Calculated properties

1. Si, substitutional sulfur atom complexed with nickel in an interstitial position, Cs geometry, charge q = 0: HSE06 at r2SCAN's lattice length of the S–Ni bond at the defect center in a supercell of 64 lattice sites with single-k-point sampling 2.171 Å